amorphous Ga-Zn oxide (Ga:Zn = 1:1), Ga atom (bonded to 4 O; 2.68 Å from the defect) at an O vacancy holding one H (charge +1; as H on metal; the missing O was bonded to 3 Ga; nearest metals Ga at 1.7 Å, Ga at 2.0 Å, Ga at 2.7 Å, Zn at 3.2 Å and Zn at 3.2 Å); LAK on r²SCAN geometries (remark: such values missed their lab check; a learned potential made the glass); ⁷¹Ga quadrupolar coupling constant C_Q: 20.6 MHz